Calculated properties

Ti4Ru (No. 166)
functional: GGA-PBEsol
elastic stiffness coefficient c33: 270.8 GPa
elastic stiffness coefficient c44: 68.79 GPa
Poisson's ratio (Voigt–Reuss–Hill average): 0.302
longitudinal sound velocity vl (polycrystalline): 6.213 km s⁻¹
shear sound speed (polycrystalline): 3.310 km s⁻¹
elastic Debye temperature θD: 441.9 K

Cs2K2ZnBi2 (No. 166)
functional: LDA
elastic stiffness coefficient c33: 34.86 GPa
elastic stiffness coefficient c44: 3.70 GPa
highest zone-center phonon frequency of the computed cell: 263.3 cm^-1
Poisson's ratio (Voigt–Reuss–Hill average): 0.309
longitudinal sound velocity vl (polycrystalline): 2.288 km s⁻¹
shear sound speed (polycrystalline): 1.202 km s⁻¹

TaV2Ga (No. 123)
functional: HSE06
elastic stiffness coefficient c33: 303.7 GPa
elastic stiffness coefficient c44: 81.08 GPa
Poisson's ratio (Voigt–Reuss–Hill average): 0.313

Ga2SiTe (No. 122)
functional: r²SCAN
elastic stiffness coefficient c33: 92.73 GPa
elastic stiffness coefficient c44: 44.76 GPa
Poisson's ratio (Voigt–Reuss–Hill average): 0.243
longitudinal sound velocity vl (polycrystalline): 4.695 km s⁻¹
shear sound speed (polycrystalline): 2.737 km s⁻¹
elastic Debye temperature θD: 306.0 K

CaMg2Y3 (No. 123)
functional: GGA-PBEsol
elastic stiffness coefficient c33: 41.05 GPa
elastic stiffness coefficient c44: 29.17 GPa
Poisson's ratio (Voigt–Reuss–Hill average): 0.255
longitudinal sound velocity vl (polycrystalline): 4.281 km s⁻¹
shear sound speed (polycrystalline): 2.455 km s⁻¹
elastic Debye temperature θD: 263.0 K

Nb2VC2 (No. 127)
functional: HSE06
elastic stiffness coefficient c33: 517.0 GPa
elastic stiffness coefficient c44: 153.3 GPa
highest zone-center phonon frequency of the computed cell: 640.7 cm^-1
alloy formation enthalpy from the P4/mbm parent compounds Nb3C2 and V3C2: -72.32 meV/atom
Poisson's ratio (Voigt–Reuss–Hill average): 0.275
longitudinal sound velocity vl (polycrystalline): 8.062 km s⁻¹

PbCd2HgSe4 (No. 121)
functional: r²SCAN
elastic stiffness coefficient c33: 52.88 GPa
elastic stiffness coefficient c44: 2.56 GPa
highest zone-center phonon frequency of the computed cell: 172.2 cm^-1
alloy formation enthalpy from the I-42m parent compounds PbCd3Se4 and PbHg3Se4: 1.469 meV/atom
Poisson's ratio (Voigt–Reuss–Hill average): 0.453
longitudinal sound velocity vl (polycrystalline): 2.884 km s⁻¹

Pt2Cu3 (No. 123)
functional: HSE06
elastic stiffness coefficient c33: 173.1 GPa
elastic stiffness coefficient c44: 93.30 GPa
Poisson's ratio (Voigt–Reuss–Hill average): 0.363

V4ZnC2S (P-6m2)
functional: GGA-PBEsol
elastic stiffness coefficient c33: 290.8 GPa
elastic stiffness coefficient c44: 132.3 GPa
Poisson's ratio (Voigt–Reuss–Hill average): 0.229
longitudinal sound velocity vl (polycrystalline): 7.690 km s⁻¹
shear sound speed (polycrystalline): 4.559 km s⁻¹
elastic Debye temperature θD: 670.7 K

Si3Ge2Sn (I-4m2)
functional: LDA
elastic stiffness coefficient c33: 130.6 GPa
elastic stiffness coefficient c44: 62.82 GPa
Poisson's ratio (Voigt–Reuss–Hill average): 0.224
calculated Vickers hardness (empirical relation): 7.982 GPa

Ti3In3Al2 (No. 189)
functional: GGA-PBEsol
elastic stiffness coefficient c33: 181.2 GPa
elastic stiffness coefficient c44: 94.96 GPa
Poisson's ratio (Voigt–Reuss–Hill average): 0.228
longitudinal sound velocity vl (polycrystalline): 5.521 km s⁻¹
shear sound speed (polycrystalline): 3.278 km s⁻¹
elastic Debye temperature θD: 411.5 K

Mg3Y3AgZn2 (No. 189)
functional: GGA-PBEsol
elastic stiffness coefficient c33: 70.75 GPa
elastic stiffness coefficient c44: 48.98 GPa
Poisson's ratio (Voigt–Reuss–Hill average): 0.310
longitudinal sound velocity vl (polycrystalline): 4.495 km s⁻¹
shear sound speed (polycrystalline): 2.360 km s⁻¹
elastic Debye temperature θD: 279.4 K

Ca2RhPd3Ge4 (P-4m2)
functional: optB88-vdW
elastic stiffness coefficient c33: 134.6 GPa
elastic stiffness coefficient c44: 32.47 GPa
Poisson's ratio (Voigt–Reuss–Hill average): 0.359

K2MgGeSe4 (I-42m)
functional: GGA-PBEsol
elastic stiffness coefficient c33: 73.33 GPa
elastic stiffness coefficient c44: 10.64 GPa
Poisson's ratio (Voigt–Reuss–Hill average): 0.265
longitudinal sound velocity vl (polycrystalline): 3.316 km s⁻¹
shear sound speed (polycrystalline): 1.875 km s⁻¹
elastic Debye temperature θD: 209.2 K

Sc2ZnAl3 (No. 194)
functional: GGA-PBEsol
elastic stiffness coefficient c33: 169.7 GPa
elastic stiffness coefficient c44: 63.41 GPa
Poisson's ratio (Voigt–Reuss–Hill average): 0.207
longitudinal sound velocity vl (polycrystalline): 6.908 km s⁻¹
shear sound speed (polycrystalline): 4.198 km s⁻¹
elastic Debye temperature θD: 533.6 K

RhNiCu4 (No. 123)
functional: GGA-PBEsol
elastic stiffness coefficient c33: 216.4 GPa
elastic stiffness coefficient c44: 112.5 GPa
Poisson's ratio (Voigt–Reuss–Hill average): 0.346
longitudinal sound velocity vl (polycrystalline): 5.327 km s⁻¹
shear sound speed (polycrystalline): 2.582 km s⁻¹
elastic Debye temperature θD: 381.5 K